First-principles data

1. CaZrSe3 in P63/mmc, #194: r²SCAN+rVV10 mean Bader basin volume (Ca) 17.5 Å³, mean Bader basin volume (Zr) 12.8 Å³, mean Bader basin volume (Se) 34.1 Å³